Calculated properties

[DFT-PBEsol] diffusion of the pair of substitutional P and a vacancy on Ru sites along the Σ9 (221)[1-10] symmetric tilt grain boundary in CsCl-type RuAl (remark: not checked against measurements; the defect's lowest form includes an antisite, and might come apart): segregation energy from the same defect in bulk RuAl (negative if bound) = -2.73 eV
[DFT (LDA)] Er-doped polar orthorhombic Hf0.5Zr0.5O2 (Pca2₁) with Er on 6.25% of cation sites and charge-compensating vacancies on 1.56% of O sites, (111) film at -2% biaxial strain, one quasi-random Hf15Zr15Er2O63 cell (remark: not checked against measurements; 4f levels left out): calculated band gap (counting any defect levels) = 3.32 eV
[DFT-r2SCAN] interstitial Pt atom in amorphous hydrogenated silicon nitride, a-SiN:H, containing 20 at.% H, charge -1, mean over cells' lowest sites (remark: the glass is a bond-switching model; charge or spin leaves the guest in some cells): Bader charge of Pt = -0.87 e, net spin moment = 1 μB
[DFT-HSE06] an O vacancy near the interface of amorphous Al2O3 on amorphous SiO2, 2.6 Å into the amorphous Al2O3 from interface 1 (remark: one site in one model; a metastable level; the glass itself may hold the carrier; includes a wider rearrangement of the stack; this method missed its lab check): transition level above valence band of amorphous Al2O3 (-1/-2) = 4.58 eV
[RPBE//r2SCAN+rVV10] α-cristobalite SiO2(101) at a hydroxyl coverage of 4.9 nm⁻² (one OH per silanol Si), reaction O-W(NtBu)2(NMe2)* + H → O-W(NtBu)2(NMeCH2)* + H2 (hydrogen abstraction by a radical; following O-H* + W(NtBu)2(NMe2)2 → O-W(NtBu)2(NMe2)* + HNMe2; the grafted W is bonded to one O of the surface), 1.63 nm² cell (remark: not checked against measurements): activation barrier (from the adsorbed state) = -0.01 eV, transition-state energy (relative to the separated reactants) = 0.06 eV, reverse barrier (from the adsorbed products) = 0.73 eV, overall barrier (largest rise from any state to a later one, desorption included) = 0.07 eV
[DD-PBE0] interstitial H at the (-111) twin boundary in monoclinic HfO2, charge -1, one solute atom per 1.32 nm² (remark: not checked against measurements; no finite-size charge correction; the two grains differ in potential): segregation energy from an interstitial site in bulk HfO2 (negative if bound) (most stable site) = -1.62 eV
[DFT-PBEsol] otherwise H-passivated Si(001)-(2×1) surface, band of the umbrella of SiH3 bonded to Si (one mode per cell) at the reacting site after the step SiH3CH3(g) → SiH3* + CH3* (at the two atoms of one dimer (bare Si and bare Si)), 2.4 nm² cell (remark: the product may have lower forms): harmonic wavenumber = 805 cm-1
[ωB97M-V//r2SCAN+rVV10] β-ZrF4(100) surface, reaction Zr(CH3COO)4* → Zr vacancy + Zr(CH3COO)4(g) at a top Zr atom (originally bonded to 6 F), 1.54 nm² cell (remark: not checked against measurements; a state may be metastable): desorption energy of the etch product = 4.62 eV
[rev-vdW-DF2] transition state for diffusion of H into the Si/Ti-terminated C54-TiSi2(131) surface, axes a < b < c, the most weakly bound atom of an adsorbed layer of 9.5 H atoms/nm² (7 per cell), with the others left on the surface, between its most stable site up to 2.15 Å deep and that 2.15 to 4.3 Å deep: vibrational frequency of H in the fixed host (lower of two modes across the path) = 1222 cm⁻¹, vibrational frequency of H in the fixed host (higher of two modes across the path) = 1629 cm⁻¹
[DFT-HSE06] Mg1 O1 (Fm-3m, No. 225), Li_Mg–Sc_Mg complex, charge +1, spin 1/2, about Cs symmetry, nucleus: Sc with 6 O at 2.06 to 2.13 Å, part of the defect, 3.6 Å from the atom with the most spin (remark: transition-metal guests' couplings missed their lab check; HSE06, which gave the structure, may spread the hole too far): principal ⁴⁵Sc hyperfine value (smallest in size) = -0.10 MHz, principal ⁴⁵Sc hyperfine value (middle in size) = -0.97 MHz, principal ⁴⁵Sc hyperfine value (largest in size) = -1.05 MHz, core-polarization part of the isotropic ⁴⁵Sc hyperfine coupling = 0.12 MHz
[r2SCAN on r2SCAN+rVV10 geometries] non-crystalline Sc2O3, one Kr atom, at one cell's lowest site, centred 0.6 Å from the nearest atom of the undisturbed glass, closest contact Kr to Sc 2.86 Å (remark: not checked against measurements; a learned potential made the glass; bonds of the glass change): solution energy (from the free gas, negative if bound) = 1.62 eV
[LAK on r2SCAN+rVV10 geometries] 2H-WS2 (P63/mmc) with a substitutional Os_W density of 7.7×10²⁰ cm⁻³ (4.17% of the W sublattice), bulk layered crystal, periodic array of neutral dopants, at the undoped r2SCAN+rVV10 lattice, site symmetry mm2, no spin-orbit coupling (remark: not checked against measurements): shift of the conduction band edge on doping (aligned at the host's cores) = -0.074 eV, spectral weight kept by the conduction band edge = 82 %, share of the conduction band edge on Os = 5.4 %
[rev-vdW-DF2//r2SCAN+rVV10] atomic N adsorbed on AlN(0001) where three quarters of the top Al atoms bear OH and one quarter bear H2O, coverage 1.00 per nm² (remark: not checked against measurements; the slab has an unscreened polarization field; the surface is metastable, as it has a lower form; at best metastable, as a reacted form is lower in r2SCAN+rVV10): adsorption energy (negative if bound) = -0.09 eV, adsorption energy (against half a free N2 molecule) = 5.07 eV
[DFT-r2SCAN] amorphous In-Ga-Zn oxide (In:Ga:Zn = 3:1:1), In atom (bonded to 6 O at 2.12 to 2.25 Å) (the higher in coupling of 2 such), defect-free, quenched sample 7 (remark: such values missed their lab check, which had only other elements; a learned potential made the glass): quadrupole coupling C_Q of ¹¹⁵In = 116 MHz, field-gradient asymmetry η = 0.87
[rev-vdW-DF2 + harmonic transition-state theory] outward diffusion of F at the Si-terminated NiSi2(111) surface, the most weakly bound atom of an adsorbed layer of 5.9 F atoms/nm² (3 per cell), with the others left on the surface, from its most stable site 2.58 to 5.16 Å deep to that up to 2.58 Å deep (remark: not checked against measurements; a whole plane shifted sideways, so it may depend on the slab's size): log10 of the rate constant in s⁻¹ (200 °C) = 3.9, log10 of the rate constant in s⁻¹ (300 °C) = 5.4, log10 of the rate constant in s⁻¹ (400 °C) = 6.4
[r2SCAN ΔSCF on r2SCAN+rVV10 geometries] clean h-La2O3(0001) surface, O atom (bonded to H and C, and to La of the surface; donating an H bond to O) of intact adsorbed hexafluoroacetylacetone (enol), coverage 0.83 per nm² (remark: its lab check passed, but had no case like this; a little less sure, as it converged slowly): core-level O 1s binding energy (from the vacuum level of the adsorbate-free surface, calibrated to one measured line) = 537.33 eV
[PBEsol at r2SCAN's lattice] c-In2O3, Zr_In–O_i complex, charge -1, C1 symmetry, local vibrational mode: the 2nd highest of 5 (remark: its lab check passed, but had no case like this): harmonic wavenumber (80-site cell, one k-point) = 685 cm-1
[DFT-r2SCAN] non-crystalline In–Ga–Zn oxide with [In]:[Ga]:[Zn] = 3:1:2, O atom (bonded to 4 In; 2.23 Å from the defect) at interstitial H (charge -1; as a hydroxyl; nearest metals Ga at 2.3 Å, In at 2.6 Å, In at 2.8 Å, In at 2.8 Å and Ga at 3.0 Å) (remark: not checked against measurements; a learned potential made the glass; it may ionize in a larger cell; metals trap two of the electrons, and in HSE06 such forms are almost never as stable as charge +1; without the cell's charged background, about 0.2 eV higher per unit of positive charge; with the core hole its sign may differ): initial-state O 1s binding-energy shift (relative to its element's mean in the defect-free film) = -0.11 eV, initial-state O 1s binding-energy shift (relative to the same atom without the defect) = 0.05 eV
[rev-vdW-DF2] antimony adatom on a single layer of GaSe in vacuum, with no substrate (remark: the same atoms are lower as another defect; such values missed their lab check): transition level above valence band (0/-1) = 1.80 eV, transition level below conduction band (0/-1) = 0.06 eV, transition level relative to the vacuum level (0/-1) = -4.22 eV
[RPBE on rescaled r2SCAN geometries] Al1 Cu3 (Pmmn, No. 59), freestanding (001) thin film (t = 0.89 nm), with the a axis shorter than b, 8 atomic layers, both faces Al/Cu-terminated and cut 0.77 Å above the next Cu layer, 300 K, current along [100] (remark: not checked against measurements): ballistic conductance per width (Fermi level shifted by -0.2 eV) = 10.2 G₀/nm, ballistic conductance per width (Fermi level shifted by -0.1 eV) = 9.67 G₀/nm, ballistic conductance per width (Fermi level shifted by +0.1 eV) = 8.94 G₀/nm, ballistic conductance per width (Fermi level shifted by +0.2 eV) = 8.92 G₀/nm
[r2SCAN+rVV10//rev-vdW-DF2] CNH2* → NH2* + C* step on the mixed Mo/Si-terminated (110) surface of tetragonal MoSi2 (remark: not checked against measurements): reaction energy (each species adsorbed separately) = -0.30 eV
[ωB97M-V/C-PCM//B3LYP-D4] aqueous Si(OH)3-OSi(OH)2F + HF + H3O⁺ reaction (Si–O cleavage, SiO2 cluster model), 3 further explicit waters, etchant at 1 mol/L, its parts already together, associative path (remark: this method missed its lab check): Gibbs energy of the reactant complex relative to the separated reactants (25 °C) = 37.2 kJ/mol, Gibbs energy of the first transition state relative to the separated reactants (Si-F forms and 2 H transfers, 25 °C) = 65.0 kJ/mol, Gibbs energy of the first intermediate relative to the separated reactants (adduct, 25 °C) = 28.0 kJ/mol, Gibbs energy of the second intermediate relative to the separated reactants (adduct, 25 °C) = 46.8 kJ/mol, Gibbs energy of the product complex relative to the separated reactants (25 °C) = 21.4 kJ/mol
[HSE06-D3(BJ)//r2SCAN+rVV10] ScF3(100) at its fivefold site, ligand transfer F* + BCl3 → Cl* + BFCl2, which hands Cl to a top Sc atom (originally bonded to 5 F; already with 1 Cl in place of as many F), 1.62 nm² cell (remark: r2SCAN+rVV10 missed its lab check on barriers; a higher saddle may lie on the way; a lower path may exist; other bonds change too; the barrier may be largely the molecule's release from another site; the product has a lower form; the saddle covers only part of the step; the saddle may be that of another motion): overall barrier (largest rise from any state to a later one, desorption included) = 1.47 eV
[DFT-HSE06] zinc-blende GaAs, N_As–Si_Ga complex, charge 0, spin 1/2, about Cs symmetry, nucleus: As with 1 Si at 2.45 Å and 3 Ga at 2.48 to 2.51 Å, 2.45 Å from the atom with the most spin, mean of 2 alike (remark: this charge is never the stable one; probably depends on the cell's size; rough, as it's sensitive to the k-mesh; the isotropic part lacks core polarization; in a test radical the isotropic part was over 25% off the all-electron value): isotropic ⁷⁵As hyperfine coupling a = 127 MHz, axial ⁷⁵As hyperfine coupling b (A∥ = a + 2b) = 5.75 MHz
[ωB97X-D3(BJ)] gas-phase oxidative addition Pt(CH3)2(cod) + SiH2Cl2 → Pt(SiH2Cl)(CH3)2(cod)Cl, cod: 1,5-cyclooctadiene: transition-state entropy at 298 K and 1 bar (relative to the separated reactants, singlet path) = -173.6 J/(mol K), zero-point contribution to the transition-state enthalpy (relative to the separated reactants, singlet path) = 4.7 kJ/mol
[G0W0@ωB97X-D3(BJ)//ωB97X-D3(BJ)] gaseous TeMe(SMe), name: (methanethiolato)(methyl)tellurium: binding energy of occupied level 1 (counted from the highest, with levels of like energy grouped) = 8.1 eV
[LC-ωPBE-D3(BJ)/SMD//B3LYP-D4] reaction Si(SiH3)2(OH)-SiH3 + OH⁻ (Si-Si cleavage, aqueous, Si cluster model), 2 further explicit waters, etchant at 1 mol/L, associative path (remark: this method missed its lab check): Gibbs energy of the product complex relative to the separated reactants (25 °C) = -91.9 kJ/mol
[r2SCAN ΔSCF on r2SCAN+rVV10 geometries] uncovered (100) face of Si0.5Ge0.5, reconstructed into asymmetric dimers with primitive (2×2) periodicity, C atom (bonded to 2 O, and to Ge of the surface) of intact adsorbed CO2, coverage 0.82 per nm² (remark: one random arrangement of the alloy; less sure, as electrons probably drifted into a level that the hole pulls down): core-level C 1s binding energy (from the vacuum level of the adsorbate-free surface, calibrated to one measured line) = 292.01 eV
[RPBE + harmonic transition-state theory on rescaled rev-vdW-DF2 geometries and vibrations] outward F diffusion step at the NiSi(111) surface terminated by Ni and Si, axes b < a < c, the most weakly bound atom of an adsorbed layer of 10.4 F atoms/nm² (8 per cell), with the others left on the surface, from its most stable site up to 2.15 Å deep to that on the surface (remark: not checked against measurements; metastable, as a structure with another adatom moved lies lower; the saddle leads to a state with another adatom moved): log10 of the rate constant in s⁻¹ (200 °C) = 11.2, log10 of the rate constant in s⁻¹ (300 °C) = 11.5, log10 of the rate constant in s⁻¹ (400 °C) = 11.7
[r2SCAN+rVV10//rev-vdW-DF2] the reaction Ru(CH2CHCHCH2)(PhEt)* → Ru(cyclo[C(CHCH3)CHCHCHCHCH])(CH2CHCHCH2)* + H* on Ru(0001), PhEt: ethylbenzene (remark: the same calculation in rev-vdW-DF2 missed its lab check; a bond is so stretched that an adsorbate may be little more than its pieces; the barrier may be far too high, as the path may not begin at the reactant's lowest pose): activation barrier from the adsorbed reactant = 0.56 eV
[r2SCAN+rVV10] one adsorbed Ag atom on an Cu(110) substrate (remark: this method missed its lab check on barriers): hopping diffusion barrier in the easiest direction = 0.281 eV, hopping diffusion barrier in the second easiest direction = 1.055 eV, barrier for exchange with a surface atom = 0.437 eV
[r2SCAN+rVV10//rev-vdW-DF2] dissociation of adsorbed SiH2I2 into adsorbed SiH2I and I on the F-covered, Si-terminated NbSi2(10-12) surface (16.3 F nm⁻²), 1.53 nm² cell (remark: the same calculation in rev-vdW-DF2 missed its lab check on clean surfaces' barriers; the layer has a lower arrangement that the search missed; the surface itself rearranges; the layer rearranges into a higher form than its reference, and a lower one may exist; may include a further rebuilding of the surface; only an estimate, as no saddle converged): energy of the transition state relative to the gas-phase reactant = 1.99 eV